| Crystal | Symmetry | System | Functional | Remark | Result |
|---|---|---|---|---|---|
| first transition state in the aqueous oxidation of the Si-Si bond of Si(GeH3)2(OH)-SiH3 (a cluster model of SiGe) by HO2⁻ | - | 3 further explicit waters, etchant at 1 mol/L, multistep oxidation; at this point: Si-O forms | ωB97M-V/SMD//B3LYP-D4 | - | Wiberg index of the scissile Si–Si bond to the leaving group 0.94; IAO atomic charge at the Si centre 0.67 e; IAO atomic charge on the departing Si atom 0.36 e; WBI(Si–O, forming) 0.17 |
| N on O's site in amorphous In-Ga-Zn oxide (In:Ga:Zn = 1:4:1) | - | at an O site originally bonded to Ga at 1.88 Å, Ga at 1.89 Å, Ga at 2.00 Å, Fermi level at the conduction band minimum, against ½N2 and ½O2 | hybrid DFT (HSE06) | a learned potential made the glass; not checked against measurements, and a related check on crystals missed; one site in one model; may include the glass's own relaxation; includes a lasting rearrangement of the glass | E^f (q = +1) 6.32 eV |
| tetragonal CaNi2Si2 | I4/mmm | - | DFT (r2SCAN) | not checked against measurements | PDOS_Ca-s(EF)/ΣPDOS(EF) 1 %; Ca p-orbital share of the PDOS at EF 1 %; PDOS_Ca-d(EF)/ΣPDOS(EF) 6 %; PDOS_Ni-s(EF)/ΣPDOS(EF) 3 %; Ni p-orbital share of the PDOS at EF 3 %; PDOS_Ni-d(EF)/ΣPDOS(EF) 47 % |
| amorphous InGaZnO4 film surface with an areal OH density of 6.9/nm² | - | reaction O-H* + HfCl4 → O-HfCl3* + HCl at a full inhibitor layer of aniline (bound by aniline + OH* → C6H6N* + H2O; 4.3 per nm²), less one molecule per cell,, 1.16 nm² cell | rev-vdW-DF2//r2SCAN+rVV10 | not checked against measurements; one patch of a glass that a learned potential made; the slab has a lower form | net reaction energy with reactants and products at infinite separation -0.22 eV |
| CH3 adsorbed on Mo(111) | - | 1.2 nm² cell | optB88-vdW//rev-vdW-DF2 | at best metastable in rev-vdW-DF2 | adsorption energy per adsorbate averaged over the adlayer, 11.6 per square nanometre, negative if bound -1.79 eV |
| amorphous HfO2 film surface with an areal OH density of 6.7/nm² | - | reaction [C5H7O2]* + Hf(NEtMe)4 → NEtMe* + [C5H7O2]Hf(NEtMe)3* (Hf(NEtMe)4 = tetrakis(ethylmethylamido)hafnium) at a full inhibitor layer of acetylacetone (enol) (bound by Hacac + OH* → C5H7O2* + H2O; 3.3 per nm²), 1.19 nm² cell | rev-vdW-DF2//r2SCAN+rVV10 | not checked against measurements; a higher saddle may lie on the way; an unconfirmed saddle; one patch of a glass that a learned potential made | ETS relative to the separated reactants 1.90 eV |
| gaseous InMe3(OMe2) | - | name: (dimethyl ether)trimethylindium | ωB97M-V//ωB97X-D3(BJ) | - | C 2p contribution to the orbital from which the electron is removed in vertical ionisation 76 %; In 5p contribution to the orbital from which the electron is removed in vertical ionisation 10 %; H 1s contribution to the orbital from which the electron is removed in vertical ionisation 5 %; C 2s contribution to the orbital from which the electron is removed in vertical ionisation 5 %; √⟨r²⟩ of the orbital emptied upon vertical ionization 2.0 Å |
| beta-gallium oxide | - | tungsten at the gallium position, octahedral Ga site, charge +3, no free-carrier scattering, 1e20 defects/cm³, averaged over directions | r2SCAN + T-matrix and Boltzmann transport | this method missed its lab check on dopants that give free carriers; the change in the bonds probably reaches beyond the atoms calculated | κL (300 K, defect mass perturbation only) 15.8 W/(m·K) |
| the aqueous equilibrium [Sn(C3H4N2)(H2O)3]²⁺ ⇌ [Sn(C3H4N2)(OH)(H2O)2]⁺ + H⁺ | - | ligand, in any protonation state: pyrazole | LC-ωPBE-D3(BJ)/SMD//B3LYP-D4 with no outer waters and a literature proton hydration energy | the same calculation in ωB97M-V/SMD missed its lab check; the method's mean absolute error on like measurements is 4.1 log units | pKa (25 °C) 0.3 |
| Σ29 (423)[11-2] symmetric tilt grain boundary in diamond-cubic Si | - | - | DFT (r2SCAN) | not checked against measurements | W_sep (to plain, relaxed crystal faces) 2.53 J m⁻²; single-crystal cleavage work parallel to the boundary planes 3.32 J m⁻² |
| hydrolysis of the Ge–Sn bond in the GeSn cluster model Ge(OH)3-SnH3 by H2O in aqueous solution | - | 3 further explicit waters, in pure water, associative path | ωB97M-V/SMD//B3LYP-D4 | this method missed its lab check | electronic energy of the post-reaction complex with respect to the separated reactants -13.9 kJ/mol |
| zinc-blende GaAs | F-43m | Sr on Ga's site | DD-RSH-CAM | a lower state may be missing; a further charge may be stable; this method missed its lab check | minimum stable charge state -1 e |